1. TlCuHgSe2 (space group I-4m2): r2SCAN+rVV10 calculated least direct gap 0.76 eV
2. ScHS (space group P-6m2): HSE06 calculated least direct gap 1.70 eV
3. Si2N2H3Cl13 (space group P1): r2SCAN+D4 calculated least direct gap 2.84 eV
4. TlB2F7 (space group R-3m): r2SCAN0 calculated least direct gap 8.80 eV, calculated band gap with spin-orbit coupling 8.32 eV, density 3.90 g/cm³, energy above competing phases 29 meV/atom
5. K4Te2(CO3) (space group P-3m1): HSE06 calculated least direct gap 1.88 eV
6. Ra2OI2 (space group Cm): r2SCAN+rVV10 calculated least direct gap 2.59 eV
7. Ag3BS3 (space group R3): r2SCANh calculated least direct gap 2.23 eV, density 5.13 g/cm³
8. KOsO4 (space group I41/a): HSE06 calculated least direct gap 1.63 eV, density 4.55 g/cm³
9. Be2MnO3 (space group Imm2): HSE06 calculated least direct gap 4.68 eV
10. LuCuS2 (space group P63mc): HSE06 calculated least direct gap 3.16 eV
11. Li3Ni2RuO6 (space group C2/m): HSE06 calculated least direct gap 2.25 eV, density 5.15 g/cm³, energy above competing phases -2 meV/atom
12. tetrabromomethane (space group I-42m): r2SCAN+rVV10 calculated least direct gap 2.83 eV